[r2SCAN+rVV10] (010)-oriented Al2Cu2Te3Se surface (space group Pmn21): surface energy per unit area = 0.31 J/m2
[r2SCAN+rVV10] BiMgRb (space group P4/nmm): calculated VBM–CBM gap = 0.85 eV
[r2SCAN+rVV10] Zr4YK6Se10 (space group P-1): volume per atom = 27.5 Å³ per atom
[r2SCAN+rVV10] Sn2Zn7Na2As8 (space group P42/nmc): weighted surface energy γ̄ (Wulff shape) = 0.59 J/m2, dominant facet family's share of the equilibrium crystal shape (ECS) area = 43 %, particle flatness (Wulff model) = 2.08, crystal elongation from the Wulff construction = 1, sphericity of the equilibrium crystal shape = 0.83, formation energy ΔE_f for a 5 nm crystallite = -0.199 eV atom⁻¹